Computed values

At the r2SCAN molecular dynamics level, the recoil ejection of HfF from the surface of amorphous HfO2 with 6.7 OH per nm², then modified (OH replaced by F: 5.0 per nm²) (kick along the outward normal to the group HfF as a whole, which has 3 Hf-O and 2 Hf-F bonds to the surface and whose Hf lies 1.91 Å below the highest atom, 1.19 nm² cell at 0 K, one trajectory after a recoil of 17.33 eV) (remark: a learned potential made the glass) shows a rise in potential energy 13.3 fs into the simulation of 1.59 eV, a rise in potential energy 26.8 fs into the simulation of 4.19 eV, a rise in potential energy 41.8 fs into the simulation of 6.81 eV, a rise in potential energy 64.3 fs into the simulation of 9.22 eV, a rise in potential energy 94.3 fs into the simulation of 11.85 eV and a rise in potential energy 130.3 fs into the simulation of 12.04 eV.

At the r2SCAN on HSE06 geometries level, the Al-vacancy pair (Al_Mg–V_Mg) in rock-salt magnesium monoxide (charge 0, spin 1/2, about Cs symmetry, nucleus: O with 5 Mg at 2.14 to 2.22 Å, with the most spin) (remark: HSE06, which gave the structure, may spread the hole too far; its structure isn't quite that of the measured centre) shows an e²qQ/h for ¹⁷O of -11.0 MHz and an integrated spin magnetization in the atom's Voronoi volume of 0.607 electrons.

According to optB88-vdW//rev-vdW-DF2, AlH2(Me-amd) adsorbed on Al-terminated RuAl(100) (Me-amd: N,N'-dimethylacetamidinate) (remark: the same calculation in rev-vdW-DF2 missed its lab check on binding energies) has a G_ads (harmonic), 10 Pa, 400 °C of -0.29 eV.

According to DFT (r2SCAN), an O atom (bonded to 1 In and 2 Zn at 1.91 to 2.09 Å) in amorphous ternary oxide containing indium and zinc in a mole ratio of 1 to 3 (sample 6, generated by quenching, no defect introduced) (remark: such values missed their lab check; a learned potential made the glass) has a ¹⁷O quadrupolar coupling constant C_Q of 5.15 MHz and a quadrupolar asymmetry of 0.32.